Task: estimate the r2SCAN meta-GGA result for CHf6Mg2N7 (space group #225).
Answer: difference in %R between polarizations (λ = 555 nm) 0 points

Task: estimate the r2SCAN meta-GGA result for Bi5F6Ga2O5 (space group #123) (wavelength: 555, thickness: 200).
Answer: difference in %R between polarizations (λ = 555 nm) 16 points